Crystal  Symmetry  Case  Theory  Remark  γ_surf [J m-2]
AgVS2  P63/mmc  (10-12) surface  r2SCAN  -  0.94
tungsten aluminum silicide (W3Al2Si4)  #5  (131) slab  r2SCAN  -  2.22
TaCo2B2  I4/mmm  (112) surface, no spin  r2SCAN  -  3.02
Y4MgIr  F-43m  (110) surface  r2SCAN  -  1.15
intermetallic TaNb12In3  #47  (102) slab  r2SCAN  -  2.24
MnFeCo6  Amm2  (011) surface  r2SCAN  -  2.63
CaBi3O6  R-3  (01-12) surface  r2SCAN  perhaps lowered by a distortion  0.28
cadmium indium aluminum oxide (Cd3InAlO6)  #160  (10-11) slab  r2SCAN  may be polar  0.86
SrLaMgRuO6  #7  (11-3) slab  r2SCAN  -  1.42
intermetallic TiNi6Cu  #123  (201) slab  r2SCAN  -  2.21
intermetallic Ti5VFe4  #123  (105) slab  r2SCAN  -  2.52
AuGaTeS  Cc  (021) surface  r2SCAN+rVV10  may be polar  0.55
lead lanthanum selenide (PbLa2Se4)  #122  (110) slab  r2SCAN+rVV10  -  0.73
CaBi2  Cmcm  (111) surface  r2SCAN  perhaps lowered by a distortion  0.46
intermetallic Ti4Co25  #217  (100) slab  r2SCAN  -  2.42
tantalum cobalt germanide (Ta6Co16Ge7)  #225  (111) slab  r2SCAN  -  2.29
orthorhombic MgSiN2  Pna21  (120) surface  r2SCAN  -  2.30
K2Ca2Si2O7  #162  (20-21) slab  r2SCAN  -  0.93
Sc3BO6  #36  (110) slab  r2SCAN  -  1.40
CaAl2Ge2O8  #147  (0001) slab  r2SCAN  -  0.86
La4CoNi  Pmc21  (010) surface, no spin  r2SCAN  -  0.68
lanthanum zinc chromium sulfide (La3ZnCrS7)  #173  (10-11) slab  r2SCAN  may be polar  0.70
hexagonal barium titanium trisulfide  #194  (20-21) slab  r2SCAN+rVV10  -  0.56
scandium zirconium oxide (Sc2ZrO5)  #63  (110) slab  r2SCAN  -  1.01